* GaAl2Sb3 (Cc): r²SCAN calculated widest gap near the Fermi level 1.258 eV, calculated gap between filled and empty levels 1.258 eV
* NiAuSn4 (P2_1/c, no. 14), (010) facet, film thickness 12.7 Å: LDA (remark: doubtful: it includes the strain energy of another functional's geometry) surface energy 0.66 J/m²
* FeIr4Rh3 (C2/m, no. 12), (010) facet, film thickness 6.7 Å: GGA-PBEsol work function 4.78 eV
* In8N3As5 (Pmm2, no. 25), neutral indium-on-arsenic antisite (site 2 of 3), 32 atoms per supercell: r²SCAN mean outward shift of the defect site's first shell of neighbours 0.124 Å, largest shift of a host atom 0.259 Å
* Cs2SiH6 (P-3m1, no. 164): GGA-PBEsol bulk modulus 17 GPa
* HfTaSi (Fmmm, no. 69): r²SCAN density of states within about 0.4 eV of the Fermi level 0.425 states/eV per atom
* InAl3N4 (Pm): HSE12 calculated widest gap near the Fermi level 3.974 eV, calculated gap between filled and empty levels 3.974 eV
* NiO2 (R-3m), sheet, 3 layers: HSE06+D3 mean distance to the nearest neighbour 1.846 Å, height between the outermost atoms 11.08 Å, mean spacing of the layers 4.605 Å